Calculated properties

amorphous Si3N4 with 4.3 NH2 and 4.3 NH per nm², AsH3 adsorbed, 1.16 nm² cell
functional: r2SCAN+rVV10
remark: one patch of a glass that a learned potential made; the slab has a lower form
closest approach of the molecule's As to any surface N atom: 3.20 angstrom
net molecular charge in the adsorbed state (Bader partitioning): -0.01 e